DFT results

Crystal  Space group  System  Method  Result
CaAlSiO$_4$F  No. 15  Ni$_{\mathrm{Al}}$, 1-in-6 replacement  optB88-vdW+U  total spin moment m$_s$ of the cell 3 Bohr magnetons; largest on-site spin moment 2.127 Bohr magnetons
intermetallic Ba$_4$PtPd$_2$  No. 122  Al$_{\mathrm{Pt}}$, 1-in-4 replacement  DFT-PBEsol  ΔE$_{sub}$ 1.83 eV